First-principles data

Task: estimate the LAK on r²SCAN geometries result for a Zn atom (bonded to 4 O at 1.85 to 2.12 Å) in a-InGaZnO4 at a low density of 5.53 g/cm³ (quenched, defect-free, sample ID 4) (remark: such values missed their lab check; a learned potential made the glass).
Answer: ⁶⁷Zn NQCC (C_Q) 29.8 MHz

Task: estimate the DFT (r2SCAN) result for silicon on the aluminum site (Si_Al) in α-alumina [R-3c, No. 167] (q = +1).
Answer: off-centre shift of silicon relative to the lattice site 0.05 Å

Task: estimate the rev-vdW-DF2 result for subsurface interstitial H under the Pt(111) surface (the most weakly bound atom of an adsorbed layer of 14.8 H atoms/nm² (7 per cell), with the others left on the surface, most stable site 2.15 to 4.3 Å deep).
Answer: H height above the topmost atoms of the clean surface -2.84 Å, distance between H and the closest Pt atom 1.81 Å, distance between H and its nearest H neighbour in the adsorbed layer 3.90 Å and QTAIM charge of H -0.02 e

Q: What does r²SCAN+rVV10 give for HfCl4* on bixbyite In2O3(111) fluorinated with 3.4 bridging F per nm² (associative (non-dissociative) adsorption at 0.56 nm⁻²) (remark: not checked against measurements; a bond of the surface opens)?
A: The E_slab+ads − E_slab − E_ads,free is -2.79 eV.

Q: What does rev-vdW-DF2//r²SCAN+rVV10 give for the reaction MoO2Cl2 → MoO2Cl2* (between the inhibitors) at a full inhibitor layer of butanethiol (bound by BuSH → C4H9S* + ½ H2; 5.7 per nm²), less one molecule per cell, on bare Ru(0001) (1.57 nm² cell) (remark: not checked against measurements; the adsorbed precursor is ionized, so this holds only at about one per cell; the top may be a constrained point on the way into the layer)?
A: The activation barrier from the adsorbed state is 0.48 eV.

Q: What does HSE06 on r²SCAN+rVV10 geometries give for a substrate-free HfO2 film 2 cation layers thick, cut parallel to the (111) plane of the monoclinic P21/c crystal (after adsorption of 4 H2O per 49 Å² on each of the two surfaces) (remark: the same calculation in r2SCAN+rVV10 missed its lab check)?
A: The surface energy γ (mean of both faces, relative to the crystal and free H2O at 0 K) is -0.07 J m⁻² and the adsorption energy per H2O relative to the bare film (negative if favorable) is -1.057 eV.

Q: What does r²SCAN+rVV10 give for a substrate-free Hf0.5Zr0.5O2 film with a thickness of 6 cation layers, cut parallel to the (100) plane of the polar Pca21 crystal (polar c axis, layer-by-layer Hf/Zr ordering, 1 adsorbed HF per face per 26 Å² surface unit cell) (remark: not checked against measurements; sensitive to the arrangement of H; the k-mesh can miss a band edge)?
A: The χ (bulk CBM, P⁺ surface) is 3.42 eV and the electron affinity E_vac − E_C (bulk E_C, surface with negative bound polarization charge) is 3.64 eV.

Task: estimate the DFT (PBEsol) result for the band of the symmetric Si-Cl stretch of Cl bonded to Si (one mode per cell) at the reacting site after the step SiCl2(g) + Cl* → SiCl3* (at a surface Si atom) on Cl-terminated Si(110) (cell covering 1.3 square nanometres) (remark: the product may have lower forms).
Answer: avg. bond length (stretching bonds) 2.043 Å